We ran LAK on r2SCAN geometries on an O atom (bonded to 2 In and 2 Ga; 3.20 Å from the defect) at interstitial H (charge -1; as H on metal; nearest metals Zn at 1.7 Å, Ga at 1.8 Å, Zn at 2.2 Å, Ga at 2.9 Å and Ga at 3.1 Å) in amorphous InGaZnO4 of low density (5.53 g/cm³) (remark: such values missed their lab check; a learned potential made the glass; usually not the lowest form at this charge) and found that its quadrupole coupling C_Q of ¹⁷O is 2.71 MHz. We ran scalar-relativistic LDA on an isolated Sr⁰–Hg⁰ atom pair (lowest electronic state found, unrestricted calculation) (remark: unlike r2SCAN's) and found that its net number of unpaired spins (2.4 Å apart) is 0.00. We ran ωB97M-V//ωB97X-D3(BJ) on gaseous MoCl(CO)4 (name: tetracarbonylchloromolybdenum) (remark: a ground state's spin is unsure) and found that its change in the cation's energy on relaxing from the neutral's geometry is -0.46 eV. When the recoil ejection of H from the surface of H/Cu(111) at a coverage of 4.6 atoms/nm² (topmost H, bonded to 3 Cu atoms of the slab, initial velocity along the outward normal, 0.66 nm² supercell, T = 0 K) is calculated with r2SCAN molecular dynamics (remark: not checked against measurements), the outward kinetic energy left to the H once it has escaped (estimated after a recoil of 2.782 eV) is 0.07 eV and the outward kinetic energy left to the H once it has escaped (estimated after a recoil of 4.083 eV) is 1.37 eV. We ran r2SCAN+rVV10 on H2 adsorbed on amorphous Al2O3 with 7.2 OH per nm², carrying the product of O-H* + RuO4 → O-RuO3(OH)* (supercell area of 1.11 nm²) (remark: not checked against measurements; one patch of a glass that a learned potential made; the slab has a lower form) and found that its molecular adsorption energy (negative if bound) is -0.11 eV. When an isolated slab with 8 metal-atom layers built from bulk P42/nmc Hf$_{0.5}$Zr$_{0.5}$O$_2$ in the (112) orientation (indexed using lattice parameters 3.6, 3.6 and 5.2 Å, alternating planes of hafnium and zirconium, uptake of 3 HCl per 37 Å² cell on each face) is calculated with PBEsol on r2SCAN+rVV10 geometries (remark: not checked against measurements), the energy of the crystal that it was cut from relative to the bulk monoclinic (P21/c) phase is 106.6 meV per cation. When the reaction N(CH3)2* → CH3NCH2* + H* on Si-terminated PtSi(011) (axes b < a < c) is calculated with optB88-vdW//rev-vdW-DF2 (remark: the same calculation in rev-vdW-DF2 missed its lab check), the activation barrier from the adsorbed reactant is 0.81 eV. We ran ωB97X-D3(BJ) on gaseous CoO2⁻ (quintet, anion of: cobalt dioxide) and found that its harmonic wavenumber (mode 1 of 4 in ascending order) is 116 cm-1, its harmonic wavenumber (mode 2 of 4 in ascending order) is 117 cm-1, its harmonic wavenumber (mode 3 of 4 in ascending order) is 804 cm-1 and its harmonic wavenumber (mode 4 of 4 in ascending order) is 884 cm-1.